Au2KPSe4 in I222, at 6 GPa
functional: HSE06
lowest zone-center optical phonon frequency (negative if imaginary): -31.78 cm^-1

intermetallic TaCoRh in C2/m
functional: PET-OMat-S (machine-learned potential)
G_Hill: 92.92 GPa
aggregate Young's modulus Y (VRH): 246.3 GPa
polycrystalline Poisson's ratio ν (Hill average): 0.325
longitudinal sound velocity vl (polycrystalline): 5.157 km/s
speed of sound (shear waves, polycrystal): 2.625 km/s
θD^el: 362.8 K

CuNCO in Cmcm
functional: vdW-DF2
remark: doubtful: it relaxed to a cell whose proportions differ from the given one's by over 8%
heat of formation: 0.1 eV per atom

sodium potassium iodide NaK2I3 in I4/mmm
functional: r²SCAN
remark: without LO-TO splitting
highest-frequency Γ mode without LO–TO splitting: 121 cm^-1